Simulation summary

* slab model of the orthorhombic Pca21 Hf0.5Zr0.5O2 (100) surface (free-standing, 6 cation layers), c-axis polarization, alternating hafnium and zirconium planes, HF uptake of 1 per 26 Å² per side: r2SCAN+rVV10 (remark: not checked against measurements) effective coordination number in cation layer 1, counted from the positively polarized surface 6.2, effective coordination number in cation layer 2, counted from the positively polarized surface 6.6, effective coordination number in cation layer 3, counted from the positively polarized surface 6.7, effective coordination number in cation layer 4, counted from the positively polarized surface 6.7, effective coordination number in cation layer 5, counted from the positively polarized surface 6.6, effective coordination number in cation layer 6, counted from the positively polarized surface 6.1
* isolated slab with 8 metal-atom layers built from bulk non-polar Pbcn HfO2 in the (001) orientation, indices based on a 4.9 × 5.7 × 5.2 Å unit cell, bare surfaces: r2SCAN+rVV10 (remark: not checked against measurements) mean effective coordination number CN_eff for cation plane 1 from the top surface and its counterpart from the bottom surface 4.6, mean effective coordination number CN_eff for cation plane 2 from the top surface and its counterpart from the bottom surface 5.9, mean effective coordination number CN_eff for cation plane 3 from the top surface and its counterpart from the bottom surface 5.9, mean effective coordination number CN_eff for cation plane 4 from the top surface and its counterpart from the bottom surface 5.9